First-principles data

- Ru(0001) (clean surface), C atom (in C2H5; bonded to 2 H and C, and to 3 Ru of the surface) of the adsorbed product of the step ZnEt2 → ZnEt* + Et*, at a coverage of 0.99/nm²: r2SCAN ΔSCF on r2SCAN+rVV10 geometries (remark: its lab check passed, but had no case like this; the product may have lower forms) C 1s XPS peak position on a Fermi-referenced binding-energy scale calibrated with one measured line 284.36 eV
- Mo(110) with half a monolayer of O adsorbed at three-fold hollows in a (2×1) pattern, C atom (bonded to 3 H and Ga, and to Mo of the surface) of intact adsorbed GaMe3, at a coverage of 0.89/nm²: r2SCAN ΔSCF on r2SCAN+rVV10 geometries (remark: its lab check passed, but had no case like this; at best metastable, as a reacted form is lower) C 1s XPS peak position on a Fermi-referenced binding-energy scale calibrated with one measured line 283.33 eV
- SiO$_{2}$(101) (α-cristobalite, single SiOH: 4.9 nm⁻²), C atom (in a molecule with no bond to the surface; bonded to 3 H and O; one of 3 alike) of intact adsorbed SiPh(OMe)3, at a coverage of 0.61/nm²: PBEsol ΔSCF on r2SCAN+rVV10 geometries (remark: its lab check passed, but had no case like this) C 1s XPS peak position on a binding-energy scale zeroed at the adsorbate-free surface's vacuum level and calibrated with one measured line 292.34 eV
- Si(100)-(2×1):Cl with Cl–Si–Si–Cl dimers, C atom (in CH3; bonded to 3 H, and to Si of the surface) of reacted AlMe2Cl (split into CH3AlCl2 (with Cl from the slab, with no bond to the surface) and CH3 (on Si)), at a coverage of 0.85/nm²: PBEsol ΔSCF on r2SCAN+rVV10 geometries (remark: its lab check passed, but had no case like this; other products may be lower) C 1s XPS peak position on a binding-energy scale zeroed at the adsorbate-free surface's vacuum level and calibrated with one measured line 289.40 eV
- hydroxylated monoclinic HfO2(-111), with 2.3 terminal OH and 2.3 bridging OH per nm², C atom (in C9H24HfN3O3; bonded to 3 H and N; one of 3 alike) of the adsorbed product of the step O-Hf(NEtMe)3* + O3 → O-Hf(NEtMe)2(NMeCHMe-OOOH)* (earlier: Hf(NEtMe)4 binds at O-H and loses NEtMe as HNEtMe), coverage 0.76 per nm²: r2SCAN ΔSCF on r2SCAN+rVV10 geometries (remark: its lab check passed, but had no case like this; the product may have lower forms) C 1s XPS peak position on a binding-energy scale zeroed at the adsorbate-free surface's vacuum level and calibrated with one measured line 290.80 eV